formula	case	theory	remark	⁵⁵Mn isotropic hyperfine coupling constant [MHz]	dipolar part T of the ⁵⁵Mn hyperfine interaction (A∥ = a$_{iso}$ + 2T) [MHz]
hexagonal GaN	Zn–Mn complex (Zn$_{\mathrm{Ga}}$–Mn$_{\mathrm{Ga}}$), charge 0, spin 3/2, about Cs symmetry, nucleus: Mn with 4 N at 1.81 to 1.94 Å, part of the defect and with the most spin	r²SCAN on HSE06 geometries	transition-metal guests' couplings missed their lab check; the orbital term is left out, and may be large	-68.2	-38.5